| Crystal | Case | Functional | Remark | Result |
|---|---|---|---|---|
| reaction dmap* + CH$_{3}$CH$_{2}$OH* → Hdmap* + CH$_{3}$CH$_{2}$O* on Ni(111) | Hdmap: 1-dimethylamino-2-propanol, dmap: 1-dimethylamino-2-propoxide | rev-vdW-DF2 | the saddle has no imaginary mode on a rigid slab | transition-state O–H bond length for the bond being broken 1.45 Å; O-H separation at the saddle point for the nascent bond 1.05 Å; net QTAIM charge on the adsorbate in the transition state -0.48 e; ZPE correction to the forward barrier -0.05 eV |
| HCOOH* + O* → HCOO* + OH* on Ru(0001) predosed to 5.9 O per nm² | slab cell with a surface area of 1.02 nm² | rev-vdW-DF2 | - | transition-state O–H bond length for the bond being broken 1.27 Å; H-O separation at the saddle point for the nascent bond 1.17 Å; modulus of the imaginary harmonic frequency of the transition structure on a rigid slab 696 cm^-1; net QTAIM charge on the adsorbate in the transition state -0.92 e; ZPE correction to the forward barrier -0.13 eV |
| the reaction H2O* + I* → HI* + OH* on Si-terminated Mo5Si3(110) | - | rev-vdW-DF2 | - | transition-state O–H bond length for the bond being broken 2.41 Å; H-I separation at the saddle point for the nascent bond 1.68 Å; modulus of the imaginary harmonic frequency of the transition structure on a rigid slab 75 cm^-1; net QTAIM charge on the adsorbate in the transition state -0.75 e; ZPE correction to the forward barrier -0.13 eV |
| the reaction CH3CH(CH3)OH* → CH3CH(CH3)O* + H* on Ir(111) precovered with 1.9 (EtCp) per nm² | 1.61 nm² cell | rev-vdW-DF2 | - | transition-state O–H bond length for the bond being broken 1.43 Å; modulus of the imaginary harmonic frequency of the transition structure on a rigid slab 934 cm^-1; net QTAIM charge on the adsorbate in the transition state -0.24 e; ZPE correction to the forward barrier -0.19 eV |
| H$_{2}$O_ads + Cl_ads → HCl_ads + OH_ads on mixed Al/Cu-terminated θ-CuAl$_{2}$(101) | - | rev-vdW-DF2 | - | transition-state O–H bond length for the bond being broken 1.56 Å; H-Cl separation at the saddle point for the nascent bond 1.36 Å; modulus of the imaginary harmonic frequency of the transition structure on a rigid slab 25 cm^-1; net QTAIM charge on the adsorbate in the transition state -0.87 e; ZPE correction to the forward barrier -0.09 eV |
| OH* → H* + O* on Co/Si-terminated CoSi$_{2}$(110) | - | rev-vdW-DF2 | - | transition-state O–H bond length for the bond being broken 1.30 Å; modulus of the imaginary harmonic frequency of the transition structure on a rigid slab 1501 cm^-1; net QTAIM charge on the adsorbate in the transition state -1.21 e; ZPE correction to the forward barrier -0.16 eV |